DFT results

At the DFT-HSE06 level, Hg₄SnS₄Te in R3m, No. 160 shows a calculated VBM–CBM gap of 0.00 eV. According to HISS+SOC, MgCu₂Zn in P4/mmm, No. 123 has a calculated VBM–CBM gap of 0.00 eV. At the EV93 level, YSc₂InN₄ in I-4m2, No. 119 (-0.8% biaxial strain in the (001) plane) shows a calculated VBM–CBM gap of 0.97 eV. At the DSH+SOC level, Cs₂Pb₂O₃ in I2₁3, No. 199 shows a calculated VBM–CBM gap of 2.65 eV. At the HISS+SOC level, Si₅GeSn₄ in I-4m2, No. 119 (at 4 GPa) shows a calculated VBM–CBM gap of 0.95 eV. According to DFT-HSE06, BaSrCa₂Cu in P4/mmm, No. 123 has a calculated VBM–CBM gap of 0.00 eV. At the DFT (LDA) level, Cs₂KRbAu₂P₂ in Pm, No. 6 (at 4 GPa) shows a calculated VBM–CBM gap of 0.43 eV. According to HISS, Ti6HfNb2In3 in Cmmm has a calculated VBM–CBM gap of 0.00 eV.